Ir(111) surface with a 1/4 ML (2×2) oxygen overlayer in fcc hollow sites, O atom (in OH; bonded to H, and to Ir of the surface; accepting an H bond from O) of reacted H2O2 (split into 2 × OH (on Ir)), coverage 0.98 per nm² by r²SCAN ΔSCF on r²SCAN+rVV10 geometries (remark: not checked against measurements; other products may be lower) -> ΔEB(O 1s) relative to H2O2(g) (O bound to H and O) after adding Φ of the adsorbate-free surface -5.04 eV, initial-state part of the O 1s shift (relative to O bonded to H and O in gaseous H2O2, after adding the adsorbate-free surface's work function) -0.76 eV, final-state (screening) part of the O 1s shift (relative to O bonded to H and O in gaseous H2O2, after adding the adsorbate-free surface's work function) -4.28 eV
AlN(10-10), with one OH on each top Al and one H on each top N, after adsorbing 4.3 HF per nm², removal of one surface atom as AlF3(g), 0.93 nm² cell by r²SCAN+rVV10 (remark: not checked against measurements; a rebuilt layer, which a real surface needn't reach; an upper bound; the starting surface has a lower form) -> minimum removal energy over the sites sampled, any ligands coming from the surface 4.39 eV